Simulation summary

Task: estimate the r²SCAN result for KNaTeBr₆ in P312.
Answer: ΔEf -1.19 eV/atom

Task: estimate the GGA-PBEsol result for VRuCuZn in F-43m.
Answer: ΔEf -0.01 eV/atom

Task: estimate the r²SCAN result for Ru₂GeSi in Fm3̄m.
Answer: ΔEf -0.41 eV/atom

Task: estimate the PBEsol+D3(BJ) result for SrCu4Ag in R3m.
Answer: ΔEf 0.09 eV/atom

Task: estimate the PET-OMat-S (machine-learned potential) result for Mg₂ZnCdSe₄ in Cm.
Answer: ΔEf -0.95 eV/atom

Q: What does r2SCAN+SOC give for InGa3N2As2 in R3m?
A: The ΔEf is -0.02 eV/atom.

Q: What does rMS-RPBEl give for Ba₂Au₃Si in Pmm2?
A: The ΔEf is -0.64 eV/atom.

Task: estimate the TPSS result for CaLaTeSe in R3m (remark: doubtful: it includes the strain energy of another functional's geometry).
Answer: ΔEf -1.85 eV/atom